Computed values

* SnHg4Se2Te3 [R3m]: r2SCAN-L (remark: doubtful: it includes the strain energy of another functional's geometry) energy of formation -0.08 eV/atom